Calculated properties

Calculations on the gas-phase dissociative ionization e⁻ + ZrCpH2 → ZrCpH + H⁺ + 2 e⁻ with CCSD(T)//ωB97X-D3(BJ) (remark: not checked against measurements) yield a 0 K thermochemical threshold energy of 16.58 eV.
Calculations on the gas-phase dissociative ionization e⁻ + SiOI2 → SiI2⁺ + O + 2 e⁻ with ωB97M-V//ωB97X-D3(BJ) (remark: not checked against measurements) yield a 0 K thermochemical threshold energy of 14.17 eV.